Computed values

When Ir2AuSi2 (space group I4/mmm) is calculated with HSE06 (remark: doubtful: it includes the strain energy of another functional's geometry), the formation enthalpy is -0.59 eV/atom.
We ran PBEsol on the Ti-Mo compound Ti4Mo3 (space group C2/m) and found that its formation enthalpy is -0.12 eV/atom.